First-principles data

r2SCAN+rVV10 run on ferroelectric orthorhombic ZrO2 (space group Pca21) with 1.56% of the anion sites occupied by S, stress-free, Zr32O63S cell finished: CN_eff(Zr) = 6.7, mean bond distance of Zr to its bonded neighbours = 2.151 Å, CN_eff(O) = 3.4, mean bond distance of O to its bonded neighbours = 2.149 Å, CN_eff(S) = 3.3, mean bond distance of S to its bonded neighbours = 2.453 Å
r2SCAN+rVV10 run on perovskite cell of 8 SrZrO3 units with co-substitution of 1 Zr by Ta and 1 O by N, lowest arrangement found, stress-free, space group P1 (remark: not checked against measurements) finished: CN_eff(Zr) = 6, maximum displacement d_max of Zr from its ideal site = 0.03 Å, average Ta–ligand bond length = 2.012 Å, shortest Ta–ligand distance = 1.894 Å, CN_eff(Ta) = 5.7, maximum displacement d_max of Ta from its ideal site = 0.12 Å
r2SCAN+rVV10 run on polar orthorhombic (Pca21) ZrO2, clamped to the polar phase's (101) plane at -3% biaxial strain, in its own lowest orientation finished: CN_eff(Zr) = 6.7, mean bond distance of Zr to its bonded neighbours = 2.125 Å, CN_eff(O) = 3.4, mean bond distance of O to its bonded neighbours = 2.123 Å
r2SCAN+rVV10 run on Si-alloyed BaZrO3 perovskite with 1 Si on the Zr sublattice per 8 formula units, stress-free, space group Cm (remark: not checked against measurements; its symmetry isn't settled) finished: CN_eff(Zr) = 5.8, maximum displacement d_max of Zr from its ideal site = 0.10 Å, average Si–ligand bond length = 1.871 Å, shortest Si–ligand distance = 1.805 Å, CN_eff(Si) = 5.4, maximum displacement d_max of Si from its ideal site = 0.11 Å